First-principles data

[r²SCAN on HSE06 geometries] silicon-I, Y interstitial (Y_{i}), charge +2, spin 1/2, about C3v symmetry, nucleus: Si with 4 Si at 2.31 to 2.54 Å and 1 Y at 2.55 Å, 2.55 Å from the atom with the most spin: net unpaired spin inside the atomic Voronoi polyhedron = 0.026 electrons
[HSE06] 4H-silicon carbide, N interstitial (N_{i}), 4H polytype, charge 0, spin 1/2, about Cs symmetry, nucleus: Si with 4 C at 1.79 to 1.88 Å, 1.79 Å from the atom with the most spin, mean of 2 alike: net unpaired spin inside the atomic Voronoi polyhedron = 0.009 electrons, PAW-sphere s spin population of the atom = -0.004 electrons, p-projected spin magnetization within the atom's PAW sphere = -0.011 electrons, d contribution to the site's PAW-sphere spin magnetisation = 0.013 electrons
[HSE06] α-quartz silica in #154, F–As defect pair (F_{O}–As_{Si}), charge +1, spin 1/2, about C1 symmetry, nucleus: Si with 4 O at 1.59 to 1.67 Å, 3.02 Å from the atom with the most spin (remark: this charge is never the stable one): net unpaired spin inside the atomic Voronoi polyhedron = 0.001 electrons, PAW-sphere s spin population of the atom = -0.001 electrons, p-projected spin magnetization within the atom's PAW sphere = -0.001 electrons, d contribution to the site's PAW-sphere spin magnetisation = 0.001 electrons
[DD-PBE0 on HSE06 geometries] monoclinic HfO2 in P21/c, Mo on Hf's site, charge +1, spin 1/2, about C1 symmetry, nucleus: Mo with 7 O at 1.89 to 2.26 Å, part of the defect and with the most spin: net unpaired spin inside the atomic Voronoi polyhedron = 0.822 electrons
[r²SCAN on HSE06 geometries] β-silicon nitride, Fe interstitial (Fe_{i}), charge +2, spin 2, about Ci symmetry, nucleus: Si with 4 N at 1.70 to 1.77 Å, 2.83 Å from the atom with the most spin, mean of 2 alike, the higher in isotropic coupling's size of 2 such: net unpaired spin inside the atomic Voronoi polyhedron = -0.002 electrons